crystal; space group; case; functional; remark; formation energy per atom [eV atom⁻¹]
Al2Tl2SSe3; P3m1; -; DFT-PBEsol; doubtful: it includes the strain energy of another functional's geometry; -0.41
NbSb2; C2/m; -; r2SCAN+rVV10; doubtful: it includes the strain energy of another functional's geometry; -0.33
WNbS2Te2; R3m; m/n superlattice, m = 1, n = 1; r2SCAN+rVV10; doubtful: it includes the strain energy of another functional's geometry; -0.65
CrW2NbP2; P4mm; -; DFT-r2SCAN; doubtful: it includes the strain energy of another functional's geometry; -0.22
FeMnC2O6; R32; m/n superlattice, m = 2, n = 2; DFT-PBEsol; not the ground state; -1.33
CdZnO2; Pmc21; -; SevenNet-l3i5 (machine-learned potential); -; -1.21
NbS2; -; nanosheet; PBE+D3(BJ); -; -1.06
GaTlSeTe; -; nanosheet; SevenNet-0 (machine-learned potential); doubtful: it includes the strain energy of another functional's geometry; -0.24
Pb4TeSSe2; P21/m; m/n superlattice, m = 2, n = 2; DFT-PBEsol; -; -0.49
Cr3Si-type NiV3; -; -; DFT (LDA); doubtful: it includes the strain energy of another functional's geometry; -0.18
AlSc2InO6; R3; -; DFT-r2SCAN; doubtful: it includes the strain energy of another functional's geometry; -3.17
GaNb6Sb; P-4m2; m/n superlattice, m = 2, n = 2; DFT-PBEsol; doubtful: it includes the strain energy of another functional's geometry; -0.23